Calculated properties

We ran RPBE//rev-vdW-DF2 on SiCl3OC(CH3)(CHC(CH3)(O)) adsorbed on Si-terminated NiSi2(111) (remark: the same calculation in rev-vdW-DF2 missed its lab check; a lower, chelated state may have been missed) and found that its surface binding energy of the adsorbate, E_b (negative if bound) is -0.04 eV and its E_f vs. CH4(g), H2O(g), SiH4(g), HCl(g) and H2(g) is 4.01 eV. When NH3 adsorbed on GaN(0001), with NH2 on three in four of the top Ga atoms and NH3 on the rest (molecularly adsorbed at 0.95 per nm²) is calculated with RPBE-D3//r²SCAN+rVV10 (remark: not checked against measurements; the slab has an unscreened polarization field), the adsorption energy, negative when adsorption is favourable is -0.22 eV. We ran rev-vdW-DF2//r²SCAN+rVV10 on acetic acid adsorbed on a free monolayer of MoS2, with one top S in 16 missing (molecularly adsorbed at 0.72 per nm²) (remark: not checked against measurements) and found that its adsorption energy, negative when adsorption is favourable is -0.35 eV. We ran rev-vdW-DF2 on SiF3I bound to the silicon-terminated (10-11) face of hexagonal-phase MoSi2 (remark: this method missed its lab check) and found that its surface binding energy of the adsorbate, E_b (negative if bound) is -0.36 eV and its formation energy relative to HF(g), SiH4(g), HI(g) and H2(g) is -4.78 eV. When cyclo[C(C(CH2)(CH3))CHCHC(CH3)CHCH](ads) on Ru(10-15) is calculated with rev-vdW-DF2 (remark: this method missed its lab check), the surface binding energy of the adsorbate, E_b (negative if bound) is -4.01 eV and the formation energy relative to CH4(g) and H2(g) is 5.95 eV. When CH3CHO adspecies on the Al termination of RuAl(100) is calculated with r²SCAN+rVV10//rev-vdW-DF2 (remark: the same calculation in rev-vdW-DF2 missed its lab check), the surface binding energy of the adsorbate, E_b (negative if bound) is -1.59 eV and the formation energy taking CH4(g), H2O(g) and H2(g) as reference states is 1.28 eV. When EtSH adsorbed on fluorinated monoclinic HfO2(-111), with 18.3 F per nm² (coverage 0.76 per nm², intact) is calculated with HSE06-D3//r²SCAN+rVV10 (remark: not checked against measurements; the surface is metastable, as it has a lower form; a bond of the surface opens), the adsorption energy, negative when adsorption is favourable is -1.03 eV. We ran HSE06-D3//r²SCAN+rVV10 on Hf(NMe2)4 adsorbed on bare Si0.5Ge0.5(100), with buckled dimers (p(2×2)) (coverage 0.82 per nm², intact) (remark: the same calculation in r2SCAN+rVV10 missed its lab check; one random arrangement of the alloy; a bond of the surface opens) and found that its adsorption energy, negative when adsorption is favourable is -4.20 eV. When H2 on the methylcyclopentadienyl-modified Ir(111) slab (initial MeCp surface density 1.2 per nm²) (in-plane cell area 1.61 nm²) is calculated with r²SCAN+rVV10//rev-vdW-DF2 (remark: the same calculation in rev-vdW-DF2 missed its lab check on clean surfaces), the surface binding energy of the adsorbate, E_b (negative if bound) is -0.09 eV. When SiH3(NEt2) adsorbed on bare Si(100), with buckled dimers (p(2×2)) (molecularly adsorbed at 0.85 per nm²) is calculated with RPBE-D3//r²SCAN+rVV10 (remark: the same calculation in r2SCAN+rVV10 missed its lab check; at best metastable, as a reacted form is lower in r2SCAN+rVV10), the adsorption energy, negative when adsorption is favourable is -1.36 eV. When SiMe3Cl adsorbed on α-quartz SiO2(0001) with 9.7 geminal silanols per nm² (molecularly adsorbed at 0.70 per nm²) is calculated with RPA+rSE@PBEsol//r²SCAN+rVV10 (remark: not checked against measurements), the adsorption energy, negative when adsorption is favourable is -0.34 eV. When N2 adsorbed on Rh(111) is calculated with r²SCAN+rVV10//rev-vdW-DF2 (remark: the same calculation in rev-vdW-DF2 missed its lab check; the slab's lower magnetic state isn't used), the surface binding energy of the adsorbate, E_b (negative if bound) is -0.76 eV and the formation energy relative to NH3(g) and H2(g) is 1.23 eV. We ran rev-vdW-DF2//r²SCAN+rVV10 on atomic O adsorbed on fluorinated anatase TiO2(101), with 5.2 terminal F and 5.2 bridging F per nm² (θ = 0.86 nm⁻²) (remark: not checked against measurements) and found that its adsorption energy, negative when adsorption is favourable is -1.98 eV and its E_ad referenced to 0.5 O2 is 1.10 eV. We ran r²SCAN+rVV10 on SiH3(NEt2) adsorbed on amorphous Al2O3 with 7.2 OH per nm² (molecularly adsorbed at 0.90 per nm²) (remark: not checked against measurements; one small patch, and a learned potential made the glass; the surface is metastable, as it has a lower form) and found that its adsorption energy, negative when adsorption is favourable is -1.21 eV. When HfF4/a-Si3N4 (4.3 NH2 nm⁻², 4.3 NH nm⁻²) (molecularly adsorbed at 0.86 per nm²) is calculated with HSE06-D3//r²SCAN+rVV10 (remark: not checked against measurements; one small patch, and a learned potential made the glass; the surface is metastable, as it has a lower form), the adsorption energy, negative when adsorption is favourable is -2.20 eV. When SiH3(NiPr2)/hydroxylated bixbyite Y2O3(111), bridging OH density 3.1 nm⁻² (molecularly adsorbed at 0.52 per nm²) is calculated with RPBE-D3//r²SCAN+rVV10 (remark: not checked against measurements), the adsorption energy, negative when adsorption is favourable is -1.02 eV. We ran r²SCAN+rVV10//rev-vdW-DF2 on a CH2CHNH2 surface species on NiSi(010) with Ni and Si in the outermost layer (axis lengths b < a < c) (remark: the same calculation in rev-vdW-DF2 missed its lab check) and found that its surface binding energy of the adsorbate, E_b (negative if bound) is -2.82 eV and its formation energy taking CH4(g), NH3(g) and H2(g) as reference states is 0.31 eV. We ran vdW-DF2 on iPrOH adsorbed on bare RuO2(110) (molecularly adsorbed at 0.85 per nm²) (remark: the same calculation in r2SCAN+rVV10 missed its lab check) and found that its adsorption energy, negative when adsorption is favourable is -1.49 eV. We ran RPBE-D3//r²SCAN+rVV10 on RuO4/AlN(10-10), clean surface (molecularly adsorbed at 1.08 per nm²) (remark: not checked against measurements; partly dissociated, with a bond stretched by over 18%; the gap nearly closes, so it's sensitive to the cell and method) and found that its adsorption energy, negative when adsorption is favourable is -3.24 eV. We ran rev-vdW-DF2 on MoOCl/β-Mo2N(001) (mixed Mo/N termination) (remark: this method missed its lab check) and found that its surface binding energy of the adsorbate, E_b (negative if bound) is -5.97 eV and its formation energy (reference phases: Mo(s), HCl(g), H2O(g), H2(g)) is -2.52 eV. We ran RPBE//rev-vdW-DF2 on Al(C2H5)3 adsorbed on Al-terminated θ-CuAl2(001) precovered with 2.2 dmap per nm² (1.83 nm² cell, dmap: 1-dimethylamino-2-propoxide) (remark: the same calculation in rev-vdW-DF2 missed its lab check on clean surfaces; the surface itself rearranges; it may split as it lands) and found that its surface binding energy of the adsorbate, E_b (negative if bound) is 0.24 eV. When NH3 adsorbate on a bare hexagonal La2O3(0001) slab (molecularly adsorbed at 0.83 per nm²) is calculated with HSE06-D3//r²SCAN+rVV10, the adsorption energy, negative when adsorption is favourable is -0.70 eV. We ran RPBE-D3//r²SCAN+rVV10 on AlMe2(OiPr) adsorbed on fluorinated monoclinic ZrO2(-111), with 18.0 F per nm² (molecularly adsorbed at 0.75 per nm²) (remark: not checked against measurements; counts from the monomer, though the vapour can be largely dimers; the surface is metastable, as it has a lower form; a bond of the surface opens) and found that its adsorption energy, negative when adsorption is favourable is -1.59 eV. We ran r²SCAN+rVV10 on Cl adatom on clean InAs(110) (θ = 0.64 nm⁻²) (remark: this method missed its lab check; a self-trapped state could be lower; the gap nearly closes, so it's sensitive to the cell and method) and found that its adsorption energy, negative when adsorption is favourable is -2.48 eV and its E_ad referenced to 0.5 Cl2 is -1.18 eV. When SiCl3CH3 adspecies on the Si termination of Mo5Si3(110) is calculated with optB88-vdW//rev-vdW-DF2 (remark: the same calculation in rev-vdW-DF2 missed its lab check), the surface binding energy of the adsorbate, E_b (negative if bound) is -0.53 eV and the formation energy relative to CH4(g), SiH4(g), HCl(g) and H2(g) is -2.99 eV. When the Si2Cl6 adsorbate on the Si termination of TiSi(210) (axis convention b < c < a) is calculated with r²SCAN+rVV10//rev-vdW-DF2 (remark: the same calculation in rev-vdW-DF2 missed its lab check), the surface binding energy of the adsorbate, E_b (negative if bound) is -0.99 eV and the formation energy taking HCl(g), SiH4(g) and H2(g) as reference states is -5.90 eV. When SiMe3Cl adsorbed on fluorinated bixbyite In2O3(111), with 3.4 bridging F per nm² (molecularly adsorbed at 0.56 per nm²) is calculated with RPBE-D3//r²SCAN+rVV10 (remark: not checked against measurements; at best metastable, as a reacted form is lower in r2SCAN+rVV10), the adsorption energy, negative when adsorption is favourable is -0.77 eV. When cyclic C(CH3)CH2CH2CH2CH2CH adsorbed on the Mo(110) surface is calculated with optB88-vdW//rev-vdW-DF2 (remark: the same calculation in rev-vdW-DF2 missed its lab check), the surface binding energy of the adsorbate, E_b (negative if bound) is -1.42 eV and the formation energy relative to CH4(g) and H2(g) is 4.25 eV. When atomic chlorine on an amorphous InGaZnO4 surface with 6.9 OH groups per nm² (θ = 0.86 nm⁻²) is calculated with rev-vdW-DF2//r²SCAN+rVV10 (remark: not checked against measurements; one small patch, and a learned potential made the glass; the surface is metastable, as it has a lower form), the adsorption energy, negative when adsorption is favourable is -1.46 eV and the E_ad referenced to 0.5 Cl2 is -0.05 eV. We ran vdW-DF2 on SF4 on unpassivated CoSi2(111), Si-Co-Si trilayer-terminated (molecularly adsorbed at 0.91 per nm²) (remark: not checked against measurements; at best metastable, as a reacted form is lower in r2SCAN+rVV10) and found that its adsorption energy, negative when adsorption is favourable is -0.28 eV. We ran RPBE-D3//r²SCAN+rVV10 on SiCl4 on SH/H-terminated Ge(100)-(2×1), one of each per dimer, with the SH groups all on one side of the dimer row (molecularly adsorbed at 0.78 per nm²) (remark: not checked against measurements) and found that its adsorption energy, negative when adsorption is favourable is -0.32 eV. We ran RPA@PBEsol//r²SCAN+rVV10 on HfCl4 adsorbed on bare TiN(100) (coverage 0.86 per nm², intact) (remark: not checked against measurements) and found that its adsorption energy, negative when adsorption is favourable is -3.31 eV.